First-principles data

ωB97X-D3(BJ) run on transition structure for formation of MoHCl₃ and SiH₃SiH₂Cl via gas-phase ligand exchange of MoCl₄ with Si₂H₆, along the triplet reaction path finished: Si-Cl distance (forming bond) = 2.50 Å, MBO(Si···Cl) for the bond being formed = 0.45